First-principles data

When Y3Si2 [Immm, orthorhombic] is calculated with r2SCAN meta-GGA, the heat of formation is -0.70 eV atom⁻¹. When In2Rh3O8 [C2/m] is calculated with r2SCAN meta-GGA, the bulk-to-shear modulus ratio is 3.58, the speed of longitudinal sound waves is 5.75 km/s, the S-wave velocity VS is 2.60 km/s, the mean sound velocity vm is 2.93 km/s, the θ_Debye is 382 K and the minimum phonon thermal conductivity is 1.2 W/(m K). When IrTbGe [Pnma, orthorhombic] is calculated with r2SCAN meta-GGA, the CIELAB lightness is 71, the colour parameter a* is -2, the b* coordinate in CIELAB colour space is 0.00 and the chroma C* is 2. We ran r2SCAN+rVV10 on BaZn2SnBi [P4/nmm] and found that its modulus of elasticity in shear is 26.7 GPa, its modulus of elasticity in tension is 68.2 GPa, its lateral contraction ratio ν is 0.28, its ρ_calc is 7.45 g/cm³, its bulk modulus under hydrostatic loading is 51.3 GPa and its universal anisotropic index is 0.32. When K2AgPuCl8 [P2/m] is calculated with HSE06 hybrid DFT, the theoretical Eg is 1.37 eV. We ran r2SCAN+rVV10 on SrAgTe2Se4 [I-42m] and found that its interband imaginary permittivity ε″ at 0.5 eV is 130, its interband imaginary permittivity ε″ at 0.75 eV is 50, its interband imaginary permittivity ε″ at 1 eV is 26, its interband imaginary permittivity ε″ at 1.25 eV is 18, its interband imaginary permittivity ε″ at 1.5 eV is 11 and its interband imaginary permittivity ε″ at 2 eV is 10. We ran r2SCAN meta-GGA on Y5Si3H [P63/mcm] and found that its mean net atomic charge of Y from Bader analysis is 1.52 e, its mean net atomic charge of Si from Bader analysis is -2.28 e and its mean net atomic charge of H from Bader analysis is -0.77 e. We ran r2SCAN meta-GGA on LuAP [Pnma, orthorhombic] and found that its elastic constant C44 is 143 GPa, its elastic constant C55 is 109 GPa and its elastic constant C66 is 175 GPa.